[PBEsol] SrCdSn2O6 in R3, #146: energy of formation = -1.89 eV per atom
[PET-OMat-S (machine-learned potential)] AlTe in F-43m (remark: doubtful: it includes the strain energy of another functional's geometry): energy of formation = 0.04 eV per atom
[r²SCAN] MgLu2Zn in P4/mmm, #123: energy of formation = -0.22 eV per atom
[optB88-vdW] HfSnSe2Te2 in P3m1, #156: energy of formation = -0.68 eV per atom
[optB86b-vdW] In2PAs in R-3m, #166 (remark: doubtful: it includes the strain energy of another functional's geometry): energy of formation = -0.06 eV per atom
[RPA@r²SCAN] MoNi2 in P6/mmm, #191: energy of formation = -0.01 eV per atom
[r²SCAN] LiInTe2 in P3m1, #156: energy of formation = -0.66 eV per atom
[SevenNet-l3i5 (machine-learned potential)] Mn2As7P in P1: energy of formation = -0.15 eV per atom
[PBEsol] Sn3Si7 in I-4m2, #119: energy of formation = 0.12 eV per atom
[r²SCAN] Zr3TiS8 in R-3m, #166: energy of formation = -1.73 eV per atom
[r²SCAN] HfPdAgCd in F-43m, #216: energy of formation = -0.30 eV per atom
[r²SCAN+D3(BJ)] GaAl3N3P in Amm2: energy of formation = -0.93 eV per atom